Computed values

## WC-type VN (P-6m2)
DFT (PBE) results
remark: doubtful
DOS within ~0.2 eV of E_F: 0.150 states/eV per atom

## NiFe (Pmmn, orthorhombic)
DFT-LDA results
DOS within ~0.2 eV of E_F: 0.939 states/eV per atom
mean Fermi velocity ⟨v_F⟩: 2.702 10⁵ m/s
degree of spin polarisation around E_F: -42.81 %
largest local spin magnetic moment μ_spin: 2.482 μ_B
experiment: Fe0.5Ni0.5 (alloy, Fm-3m): ordered moment = 2.54 μB (single crystal, for Fe, 300 K, disordered, neutron scattering)

## NiMo (P4/mmm, tetragonal), keeping the NiCu lattice
DFT (PBEsol) results
DOS within ~0.2 eV of E_F: 0.881 states/eV per atom
mean Fermi velocity ⟨v_F⟩: 4.716 10⁵ m/s
largest local spin magnetic moment μ_spin: 0.000 μ_B
Drude plasma energy ħω_p averaged over directions: 8.278 eV
ab-plane unscreened plasma frequency: 8.883 eV
bare c-axis plasma frequency ω_p,c: 6.909 eV

## Pd7Ga3 (C2/m), -3% biaxial strain in the (001) plane, other dimensions held
DFT (PBE) results
remark: doubtful: the average over energy may be far from the value at the Fermi level itself, and can even change the other way
DOS within ~0.2 eV of E_F: 0.284 states/eV per atom

## SnPbGe2 (Pmn21), -3% biaxial strain in the (001) plane, other dimensions held
DFT (PBEsol) results
DOS within ~0.2 eV of E_F: 0.096 states/eV per atom
strain energy: 18.89 meV per atom
average in-plane stress (tensile positive): -3.609 GPa

## In2PSb (P3m1, trigonal), P = 3 GPa
DFT (PBEsol) results
DOS within ~0.2 eV of E_F: 0.046 states/eV per atom

## Mg (magnesium) (R-3m, rhombohedral)
DFT (PBEsol) results
DOS within ~0.2 eV of E_F: 0.394 states/eV per atom
polycrystalline shear modulus in the Voigt-Reuss-Hill approximation: 19.78 GPa
Young's modulus E in the Hill approximation: 50.53 GPa
elastic stiffness c11: 66.64 GPa
elastic stiffness c12: 28.08 GPa
elastic stiffness c13: 20.83 GPa
experiment: Mg (A3, P63/mmc): shear modulus = 17.3 GPa (298 K); Mg (hcp, P63/mmc): Young's modulus = 45 GPa (298 K)

## NbWSe4 (P-6m2), -4.5% uniaxial strain along [1-100]
r²SCAN+rVV10 results
DOS within ~0.2 eV of E_F: 0.441 states/eV per atom
strain energy: 22.58 meV per atom
tension-positive uniaxial stress: -7.473 GPa

## CdSnN2 (cadmium tin nitride) (P3m1, trigonal)
DFT (PBE) results
DOS within ~0.2 eV of E_F: 0.185 states/eV per atom
mean Fermi velocity ⟨v_F⟩: 1.801 10⁵ m/s

## PdNi5Sn2 (Pmm2, orthorhombic)
DFT (PBE) results
DOS within ~0.2 eV of E_F: 0.648 states/eV per atom

## CoNi3Sn4 (R3, rhombohedral)
DFT-LDA results
DOS within ~0.2 eV of E_F: 0.632 states/eV per atom

## TiNiSi4 (F222), at 20 GPa
PW91 results
DOS within ~0.2 eV of E_F: 0.526 states/eV per atom

## Zr2Nb3N5 (R-3m, rhombohedral), P = 3 GPa
DFT (r2SCAN) results
remark: doubtful
DOS within ~0.2 eV of E_F: 0.441 states/eV per atom

## TiSi (Cmmm)
DFT (PBEsol) results
DOS within ~0.2 eV of E_F: 0.568 states/eV per atom
mean Fermi velocity ⟨v_F⟩: 4.436 10⁵ m/s

## PtPd2NiGe4 (Pm, monoclinic), +0.5% equibiaxial strain in (001)
DFT (PBE) results
DOS within ~0.2 eV of E_F: 0.315 states/eV per atom
strain energy: 0.425 meV per atom
average in-plane stress (tensile positive): 0.856 GPa

## TaNbAsP (Imm2, orthorhombic), -1.5% equibiaxial strain in (001)
DFT (PBEsol) results
remark: doubtful: the average over energy may be far from the value at the Fermi level itself, and can even change the other way
DOS within ~0.2 eV of E_F: 0.163 states/eV per atom

## AlBSb2 (R3m, rhombohedral)
DFT (r2SCAN) results
DOS within ~0.2 eV of E_F: 0.019 states/eV per atom

## Pt4TiSi3 (Pm, monoclinic), -0.8% equibiaxial strain in (010)
DFT (PBE) results
DOS within ~0.2 eV of E_F: 0.364 states/eV per atom

## rocksalt zirconium monosulfide (Fm-3m, cubic)
DFT (PBE) results
DOS within ~0.2 eV of E_F: 0.627 states/eV per atom
mean Fermi velocity ⟨v_F⟩: 8.208 10⁵ m/s

## Al3N2As (P3m1, trigonal)
DFT (PBE) results
DOS within ~0.2 eV of E_F: 0.185 states/eV per atom
Drude plasma energy ħω_p averaged over directions: 4.187 eV
ab-plane unscreened plasma frequency: 4.490 eV
bare c-axis plasma frequency ω_p,c: 3.504 eV
orientation-averaged ρλ product: 20.00 10⁻¹⁶ Ω m²
in-plane ρλ product: 17.87 10⁻¹⁶ Ω m²

## MnSnSe3 (R3, rhombohedral), spin polarisation off
RPBE results
DOS within ~0.2 eV of E_F: 0.708 states/eV per atom

## NdCd (Pm-3m)
DFT (PBEsol) results
DOS within ~0.2 eV of E_F: 4.187 states/eV per atom
mean Fermi velocity ⟨v_F⟩: 0.937 10⁵ m/s
degree of spin polarisation around E_F: 86.44 %
largest local spin magnetic moment μ_spin: 3.251 μ_B

## PdPt3Si4 (I4mm)
DFT (PBEsol) results
DOS within ~0.2 eV of E_F: 0.158 states/eV per atom

## FeCoPt (Imm2, orthorhombic), +2% uniaxial deformation along [010]
DFT (PBEsol) results
DOS within ~0.2 eV of E_F: 1.127 states/eV per atom
mean Fermi velocity ⟨v_F⟩: 2.774 10⁵ m/s
degree of spin polarisation around E_F: -64.04 %
largest local spin magnetic moment μ_spin: 2.700 μ_B
strain energy: 1.821 meV per atom
tension-positive uniaxial stress: 2.461 GPa